{"compound": "N₂H₄(ads) on Mo(321)", "method": "optB88-vdW//rev-vdW-DF2", "remark": "the same calculation in rev-vdW-DF2 missed its lab check on binding energies", "harmonic free energy of adsorption at 10 Pa (200 °C) [eV]": -0.59, "harmonic free energy of adsorption at 10 Pa (300 °C) [eV]": -0.34, "harmonic free energy of adsorption at 10 Pa (400 °C) [eV]": -0.09}